We ran PBEsol on a RbMgBi(100) slab in #129 (slab thickness = 7.4 Å) and found that its ionization energy is 3.47 eV.

We ran HSE06 on an ordered Sr0.75Ca0.25S(110) slab in #123 (slab thickness = 8.8 Å) and found that its ionization energy is 5.17 eV.

We ran HISS+SOC on an Ag2HgSiSe3Te(010) slab in #8 (slab thickness = 16.7 Å) and found that its ionization energy is 6.34 eV.

We ran PBEsol on a 2D sheet of ZrF4 and found that its ionization energy is 9.84 eV.

We ran HSE06 on an ordered In0.8Ga0.2As0.8Sb0.2(010) slab in #8 (slab thickness = 4.3 Å) and found that its ionization energy is 5.43 eV.

When an ordered PbS0.5Se0.5(110) slab in #141 (slab thickness = 8.5 Å) is calculated with LDA, the ionization energy is 4.85 eV.

We ran HSE03 on the (11-20) surface of CdHgTe2 in P3m1 (6.9 Å film) and found that its ionization energy is 5.66 eV.

We ran BEEF-vdW on a RbCaCl3(11-20) slab in #161 (slab thickness = 11.3 Å) and found that its ionization energy is 7.31 eV.

We ran HSE06 on an InGa2As2Sb(100) slab in #119 (slab thickness = 8.4 Å) and found that its ionization energy is 5.04 eV.

When a CsBi2F7(100) slab in #65 (slab thickness = 10.9 Å) is calculated with r2SCAN+SOC, the ionization energy is 6.67 eV.

When a CsICl6(11-20) slab in #166 (slab thickness = 5.0 Å) is calculated with LDA, the ionization energy is 7.44 eV.

When the (010) surface of Mg2CdZnS4 in Cm (9.9 Å film) is calculated with HSEsol, the ionization energy is 6.91 eV.

We ran r2SCAN+D3(BJ) on an ordered ZnS0.8Te0.2(100) slab in #82 (slab thickness = 8.7 Å) and found that its ionization energy is 5.85 eV.

We ran LDA on a BaScAuTe3(010) slab in #11 (slab thickness = 13.0 Å) and found that its ionization energy is 4.84 eV.

When the (100) surface of BeHgS2 in Pna21 (9.6 Å film) is calculated with r2SCAN, the ionization energy is 6.32 eV.

We ran LDA on a (001)-oriented film of Y2O3 (approx. thickness 13 Å, Sc instead of the outermost Y) and found that its ionization energy is 5.72 eV.

When an AlAs(110) slab (slab thickness = 12.1 Å) is calculated with TPSS, the ionization energy is 5.41 eV. In the lab, AlAs (F-43m) shows an ionisation energy of 6 eV.

When a SnF3(001) slab in #225 (slab thickness = 4.3 Å) is calculated with LDA, the ionization energy is 8.57 eV.

We ran LDA on a K2CdO2(010) slab in #60 (slab thickness = 12.3 Å) and found that its ionization energy is 3.60 eV.

We ran PBEsol on the (110) surface of KNaZnO2 in C2/c (9.7 Å film) and found that its ionization energy is 3.03 eV.

We ran r2SCAN+D3(BJ)-ATM on a ZnAs2(001) slab in #96 (slab thickness = 9.7 Å) and found that its ionization energy is 4.90 eV.

When a Rb2NaRuF6(110) slab in #225 (slab thickness = 12.0 Å) is calculated with r2SCAN, the ionization energy is 4.33 eV.

When a CdSnZnO3(010) slab in #11 (slab thickness = 4.4 Å) is calculated with r2SCAN+D3(BJ), the ionization energy is 5.44 eV.

When an In2VO5(001) slab in #63 (slab thickness = 10.3 Å) is calculated with MVS, the ionization energy is 4.65 eV.